Q: What does PBE0 give for a Hf-site vacancy adjacent to a S substitutional on O (VHf–SO) in monoclinic HfO₂ in P2₁/c (remark: S_O–v_Hf can rearrange into a lower defect; v_Hf(-4) may not be converged)?
A: The complex binding energy (> 0 is attractive) for (S_O–V_Hf)⁻⁴ from S_O⁰ + V_Hf⁻⁴ is 1.96 eV.